First-principles data

orthorhombic RbH2SBr (Pmma, #51)
functional: G₀W₀@r2SCAN
calculated excess of the least direct gap over the band gap by G0W0, before the exciton: 0.00 eV

monoclinic LiLa2TaO6 (C2/m, #12)
functional: G₀W₀@r2SCAN
calculated excess of the least direct gap over the band gap by G0W0, before the exciton: 0.20 eV

scheelite-type NH4ReO4 (I41/a, #88)
functional: G₀W₀@r2SCAN
calculated excess of the least direct gap over the band gap by G0W0, before the exciton: 0.00 eV

triclinic K2Mo4O13
functional: G₀W₀@r2SCAN
calculated excess of the least direct gap over the band gap by G0W0, before the exciton: 0.05 eV

monoclinic Cs3AlO3 (P21/c, #14)
functional: G₀W₀@r2SCAN
calculated excess of the least direct gap over the band gap by G0W0, before the exciton: 0.00 eV

Sr2Si(CN2)4 (I-4)
functional: G₀W₀@r2SCAN
calculated excess of the least direct gap over the band gap by G0W0, before the exciton: 0.00 eV

orthorhombic NaIn4Br5 (Amm2, #38)
functional: G₀W₀@r2SCAN
calculated excess of the least direct gap over the band gap by G0W0, before the exciton: 0.04 eV

orthorhombic KCl3 (Pnma, #62)
functional: G₀W₀@r2SCAN
calculated excess of the least direct gap over the band gap by G0W0, before the exciton: 0.09 eV

rutile TiO2 (P42/mnm, #136)
functional: G₀W₀@r2SCAN
calculated excess of the least direct gap over the band gap by G0W0, before the exciton: 0.00 eV

monoclinic Lu(OH)2Cl (P21/m, #11)
functional: G₀W₀@r2SCAN
calculated excess of the least direct gap over the band gap by G0W0, before the exciton: 0.00 eV